Calculated properties

According to DD-r²SCANH with spin-orbit coupling, RbLiSi$_2$O$_5$ (P2$_1$) has a calculated band gap of 9.12 eV. According to DFT (r2SCAN), CaInGe (P6$_3$/mmc) has a calculated band gap of 0.00 eV. At the DFT (r2SCAN) level, RbCuCd$_3$S$_4$ (R3m) shows a calculated band gap of 0.30 eV. According to hybrid DFT (HSE06), BiPtSe (P2$_1$3) has a calculated band gap of 0.00 eV. As measured, BiPtSe (pyrite type) has a band gap of 0 eV (a metal, no gap). According to DD-r²SCANH with spin-orbit coupling, Li$_5$CuO$_4$ (C2/m) has a calculated band gap of 3.57 eV. According to DFT (r2SCAN), TiVO$_2$ (R$\bar{3}$m) (spin-unpolarized) has a calculated band gap of 0.00 eV. According to DD-RSH-CAM with spin-orbit coupling, RaAg$_2$GeS$_4$ (I$\bar{4}$2m) has a calculated band gap of 2.27 eV. At the hybrid DFT (HSE06) level, CuNi$_2$(HPO$_4$)$_2$(OH)$_2$ (P2$_1$/c) shows a calculated band gap of 4.04 eV. At the r²SCAN+D4 level, AgI (P3m1) shows a calculated band gap of 1.24 eV. Measurements on AgI (phase not stated) find a band gap of 2.82 eV. At the hybrid DFT (HSE06) level, VRuP (P$\bar{6}$2m) shows a calculated band gap of 0.00 eV. According to hybrid DFT (HSE06), Mg3As2Cl12 (Cm) has a calculated band gap of 5.14 eV. At the an optimally tuned hybrid level, CaS$_2$O$_6$ (P2$_1$/c) shows a calculated band gap of 9.73 eV. According to DD-r²SCANH with spin-orbit coupling, hafnon (HfSiO$_4$) has a calculated band gap of 8.61 eV. Experimentally, HfSiO4 (amorphous) has a band gap of 6.0 eV. At the DD-r²SCANH with spin-orbit coupling level, CaCe(AsO$_4$)$_2$ (I$\bar{4}$m2) shows a calculated band gap of 4.02 eV. At the DFT (r2SCAN) level, RbMn$_2$AsTe (I4mm) shows a calculated band gap of 1.08 eV. According to hybrid DFT (HSE06), NbBr$_4$ (Cc) has a calculated band gap of 1.22 eV. According to hybrid DFT (HSE06), BaAgBi (P63/mmc) has a calculated band gap of 0.00 eV. At the DFT (r2SCAN) level, GaAlV$_2$O$_8$ (C2) shows a calculated band gap of 3.77 eV. According to DD-r²SCANH, H2O (P41212) has a calculated band gap of 10.88 eV. Experimentally, H2O (ice, P63/mmc) has an optical gap of 7.4 eV (ultraviolet absorption edge). According to r²SCAN+U, LiMgCrF$_6$ (P4$_2$nm) has a calculated band gap of 4.10 eV. According to hybrid DFT (HSE06), KBaNbO$_4$ (C2/m) has a calculated band gap of 5.68 eV. At the DFT (PBE) level, FeCoBeSi (P4/nmm) shows a calculated band gap of 0.00 eV. According to DD-r²SCANH with spin-orbit coupling, K$_3$TeF (Pm$\bar{3}$m) has a calculated band gap of 4.50 eV. At the G0W0 with spin-orbit coupling level, witherite (BaCO$_3$) shows a calculated band gap of 7.77 eV.